Computed values

crystal & symmetry & functional & remark & highest phonon wavenumber at q = 0 (without LO–TO splitting) [cm-1] \\
\hline
Al3 Co1 Rh2 Ti3 & P$\bar{6}$2m & MACE-MPA-0 (machine-learned potential) & without LO-TO splitting & 318 \\
Au4 Se5 Te1 & I4/m & DFT (r2SCAN) & without LO-TO splitting & 159 \\